crystal	symmetry	system	method	result
ε-Ni3N	-	-3% uniaxial strain parallel to [11-20]	PBEsol+DMFT	highest long-lived on-site d-electron moment in the paramagnetic (PM) phase 0.094 μB; largest unscreened (instantaneous) d-shell local moment 1.072 μB; quasiparticle mass renormalization 1.537
K2PbCl4	C2/m	+0.8% (001) biaxial strain	LDA	calculated direct band gap 3.177 eV